| compound | space group | system | theory | remark | result |
|---|---|---|---|---|---|
| near-interfacial B_Si defect with H incorporated in Si4O5N2-on-Si(001) | - | 7.7 Å from interface 1 on the Si side | r2SCAN | one site in one model; not checked against measurements | passivation reaction energy (negative if exothermic) exchanging atoms with H2 molecules (Fermi level at mid-gap of Si) 0.50 eV |
| free-standing Hf0.5Zr0.5O2 slab (parent phase: monoclinic P21/c, orientation: (001), cation layers: 6) | - | Hf and Zr in alternate planes, 2×1 cell, bare, doped with 1 La for Hf and 1 F for O per 53 Å² cell, dopants in the middle layers | r²SCAN+rVV10 | not checked against measurements | shortest distance from La to F 2.41 Å; mean change in the bond vectors far from the dopants 0.08 Å |
| hydroxylated hexagonal La2O3(0001) surface at a coverage of 10.0 OH nm⁻² | - | surface O atom (bonded to 2 La, and to C of the adsorbate; accepting an H bond from O; level with the adsorbate-free surface's top heavy atom) beside intact adsorbed hexafluoroacetylacetone (enol), adsorbate coverage of 0.83 per nm² | PBEsol ΔSCF on r²SCAN+rVV10 geometries | its lab check passed, but had no case like this; one of several forms of this termination; the surface is metastable, as it has a lower form; the substrate's O line converged slowly; a bond of the surface opens; a little less sure, as it converged slowly | core-level O 1s binding-energy shift (relative to the substrate's own line) 2.28 eV |
| carborundum | P63mc, hexagonal | P_C at the C core of the basal-plane 30° Shockley partial dislocation, 4H polytype, Burgers vector 1/3⟨1-100⟩, line along ⟨11-20⟩, glide plane (0001), core structure: glide set, with its core atoms paired along the line, one defect per 12.3 Å of line | r2SCAN | this method missed its lab check in Si | binding energy to the dislocation (positive if they attract, charge +1) 1.29 eV |